[r2SCAN meta-GGA] CrTi7(CO3)16 (P-1), (1-10) surface (remark: may be polar): surface energy = 0.80 J/m2
[r2SCAN meta-GGA] (0001)-oriented Hf3N4Na surface (P63/mmc): surface energy = 0.94 J/m2
[r2SCAN meta-GGA] (103)-oriented Ni2ScSi2 surface (I4/mmm), nonmagnetic calculation: surface energy = 1.63 J/m2
[r2SCAN meta-GGA] (100)-oriented Ge2O6Zr surface (C2/c): surface energy = 0.68 J/m2
[r2SCAN+rVV10] CaLa2Se4 (I-42d), (213) surface: surface energy = 0.81 J/m2
[r2SCAN+rVV10] Zr6Ru7Al16 (Fm-3m), (110) surface: surface energy = 2.16 J/m2
[DFT (PBEsol)] (10-12)-oriented Ge3Hf5 surface (P63/mcm): surface energy = 1.97 J/m2
[r2SCAN meta-GGA] (310)-oriented tetragonal pentavanadium trisilicide surface: surface energy = 2.55 J/m2
[r2SCAN+rVV10] (100)-oriented Ag2HgSe3SiTe surface (P1): surface energy = 0.35 J/m2
[r2SCAN+rVV10] (130)-oriented GaNb3 surface (P42/n): surface energy = 2.44 J/m2
[DFT (PBEsol)] (110)-oriented AlHfZn2 surface (P4/mmm): surface energy = 1.99 J/m2
[r2SCAN meta-GGA] Sr24Hf5SnO36 (P-3), (11-20) surface: surface energy = 0.86 J/m2